DFT results

formula, space group, case, functional, remark, result, experiment
Hf3VC4, Pm-3m, -, PET-MAD-S 1.6 (machine-learned potential), -, volume 11.7 Å³/atom, -
LiCaSb, P4/nmm, -, DFT (PBEsol), without LO-TO splitting, top optical phonon 376 cm-1, -
BaSrAsI, R3m, +1.6% biaxial strain in the (11-20) plane, r2SCAN meta-GGA, -, "energy relative to the unstrained cell 3.251 meV/atom; mean in-plane stress, positive in tension 0.813 GPa", -
NaAg4Br5, I4/mmm, +0.8% biaxial strain in the (001) plane, r2SCAN meta-GGA, -, lowest optical phonon at the zone centre (negative if imaginary) 21.25 cm⁻¹, -
InBNAs, R3m, -, DFT (PBEsol), without LO-TO splitting, top optical phonon 944 cm-1, -
Fe3Ge, Pm-3m, +1.6% biaxial strain in the (001) plane, DFT (PBEsol), -, lowest optical phonon at the zone centre (negative if imaginary) 166.2 cm⁻¹, -
RbAg3TeSe, P3m1, -, HSE06 hybrid DFT, -, density 4.734 g/cm³; mean distance to the nearest neighbour 2.747 Å; lattice constant a 6.035 Å; lattice constant c 6.845 Å; mean distance from Ag to its 6 nearest neighbours 2.875 Å, -
SnPb5Si4Ge2, Cm, -, SCAN, -, calculated band gap 0.00 eV, -
HgZnSeS, Cc, -2.4% uniaxial strain along [010], DSH, -, calculated smallest direct gap 1.564 eV, -
InAl4SbAs4, R3m, +0.5% biaxial strain in the (11-20) plane, TASK, -, calculated band gap 1.72 eV, -
AgHg2InTeSe3, Cm, -, r2SCAN meta-GGA, -, energy of formation -0.36 eV/atom, -
InGa4AsBi4, R3m, -, DFT (PBEsol), -, density of states within about 0.2 eV of the Fermi level 0.159 states/eV per atom; shear modulus (Hill average) 19.08 GPa; Young's modulus (Hill average) 49.84 GPa; elastic constant C11 69.46 GPa; elastic constant C12 30.41 GPa; elastic constant C13 26.47 GPa, -
ZrZn5, P2/m, -, r²SCAN+SOC, -, volume 15.6 Å³/atom, -
Pb4Se2STe, Cm, -, r²SCAN+rVV10+SOC, -, volume 29.3 Å³/atom, -
In2TlAl2Sb5, Imm2, -, r2SCAN meta-GGA, -, lowest optical phonon at the zone centre (negative if imaginary) 25.90 cm⁻¹, -
Mo2Al3, P4/m, -, PET-MAD-S 1.6 (machine-learned potential), -, shear modulus (Hill average) 87.68 GPa; Young's modulus (Hill average) 221.6 GPa; elastic constant C11 248.1 GPa; elastic constant C12 92.37 GPa; elastic constant C13 125.5 GPa; elastic constant C33 223.7 GPa, -
Ga5N4Sb, Imm2, on the lattice of Ga5N4As, DFT (PBEsol), -, lowest optical phonon at the zone centre (negative if imaginary) 62.72 cm⁻¹, -
V3Co6ZnGa2, Immm, -, r2SCAN meta-GGA, -, density 8.472 g/cm³; mean distance to the nearest neighbour 2.465 Å; lattice constant a 4.034 Å; lattice constant b 5.710 Å; lattice constant c 12.10 Å; mean distance from Ga to its 8 nearest neighbours 2.468 Å, -
Y2In, P63/mmc, +2.4% uniaxial strain along [1-100], DFT-LDA, -, density of states within about 0.2 eV of the Fermi level 1.406 states/eV per atom, -
Ti4IrRh3Sb4, P-43m, -, PET-OMAD-S (machine-learned potential), -, energy of formation -0.83 eV/atom, -
ordered Cd0.75Hg0.25Te, R3m, at 0.5 GPa, HSE12, -, calculated band gap 1.23 eV, "Cd0.75Hg0.25Te (alloy, F-43m): optical gap 1.03 eV (film, electrodeposited, annealed at 300 C, optical absorption)"
In4Al4NAs7, R3m, at 1 GPa, DFT (PBEsol), -, lowest optical phonon at the zone centre (negative if imaginary) 25.17 cm⁻¹, -
RbBrF2, R-3m, -, HSE06 hybrid DFT, -, mean electron mass 0.94 m_e, -
BeCu2Br4, I-42m, -, r2SCAN meta-GGA, -, lowest optical phonon at the zone centre (negative if imaginary) 50.67 cm⁻¹; mean electronic relative permittivity 3.968; long-wavelength refractive index (mean over directions) 1.992; birefringence (extraordinary less ordinary index) -0.010, -